tin monosulfide (SnS) (space group P4/nmm, No. 129), (001)-oriented surface, thickness t = 11.5 Å by HSE (remark: doubtful: it includes the strain energy of another functional's geometry) => surface energy σ -0.09 J/m2
ordered Ba2.5Sr2.5Mg (space group C2/m, No. 12), Na-for-Sr substitution (13-fold site), 1-in-15 replacement by HSE => density of states within about 0.4 eV of the Fermi energy 1.150 states/eV per atom
LiSeAsS (space group Cm), (010) surface, 5.3 Å film by HSE => calculated bandgap 1.77 eV
Hf3C (space group P6322, No. 182) by HSE => density of states within about 0.4 eV of the Fermi energy 0.606 states/eV per atom
δ-Al3Ni2, Ru-for-Ni substitution, 1-in-12 replacement by r²SCAN => density of states within about 0.4 eV of the Fermi energy 0.310 states/eV per atom
NbV2S6 (space group Cm) by rVV10 => volume per atom 18.7 Å^3/atom
Mn5Te4 (space group I4/m, No. 87) by OFR2 => density of states within about 0.4 eV of the Fermi energy 0.666 states/eV per atom, spin polarization around the Fermi energy 46.54 %, largest on-site spin moment 2.312 μB
Mg2Pd3Zn4 (space group C2/m, No. 12), (100)-oriented surface, thickness t = 8.3 Å by r²SCAN => calculated bandgap 0.00 eV
MgCd2Zn2S5 (space group Imm2, No. 44), (100)-oriented surface, thickness t = 7.9 Å by r²SCAN => IP 6.20 eV
BaMgAuAg (space group R3m, No. 160), (11-20)-oriented surface, thickness t = 9.5 Å by GGA-PBEsol => surface energy σ 0.72 J/m2
Nb4PdPt3Ge4 (space group Pm, No. 6) by PET-OMat-S (machine-learned potential) => Hill shear modulus 67.52 GPa, E_VRH 181.4 GPa, frequency of the highest optical mode at Γ in the computed cell 264.1 1/cm, excess enthalpy over a mechanical mixture of Pnma NbPtGe and Pnma NbPdGe -2.294 meV/atom, Poisson's ratio (Voigt–Reuss–Hill average) 0.343, polycrystalline longitudinal elastic wave velocity v_l 4.954 km s⁻¹
ScGeTaO6 (space group P42nm, No. 102), (100)-oriented surface, thickness t = 4.6 Å by HSE => avg. NN distance r_NN 1.827 Å, slab thickness between the outermost nuclei 4.476 Å, minimum atomic pair distance r_min 1.742 Å